Computed values

compound & space group & theory & absorption cross section per unit volume of a small sphere in water from 400 to 700 nm [μm²/μm³] & absorption cross section per unit volume of a small sphere in water from 700 to 1350 nm [μm²/μm³] \\
\hline
MnFe4Al3 & P4/mmm, #123 & DFT (r2SCAN) & 14 & 4.6 \\
Zr2Zn3Sn & Fmmm & DFT (r2SCAN) & 12 & 4.9 \\
Cu2MnCr3O8 & R-3m, #166 & r2SCAN+U & 7.6 & 5.6 \\
TiCoNiRh & Pmmm & DFT (r2SCAN) & 7.0 & 2.4 \\
SrAg2InSe4 & I-42m, #121 & r2SCAN+rVV10 & 6.8 & 5.5 \\
ScAuAl2 & Cmcm & DFT (r2SCAN) & 13 & 4.0 \\
LaNi6As4 & P-6m2 & DFT (r2SCAN) & 15 & 7.3 \\
NiPtZn2 & P4/mmm, #123 & DFT (r2SCAN) & 19 & 5.2 \\
Hf4InC2Se & P-6m2, #187 & DFT (r2SCAN) & 17 & 5.6 \\
Sc2Zr3Si4 & P21/c & DFT (r2SCAN) & 14 & 6.7 \\
Pd3AgZn12 & P4/mmm & DFT (r2SCAN) & 20 & 2.5 \\
Pd3Cu3Zn2 & Pmmm, #47 & DFT (r2SCAN) & 20 & 4.3 \\